Calculated properties

Task: estimate the HSE06 result for silver disilicate [#13].
Answer: calculated band gap 1.4 eV

Task: estimate the HSE06 result for PbBi6O12 [#148].
Answer: calculated band gap 0.0 eV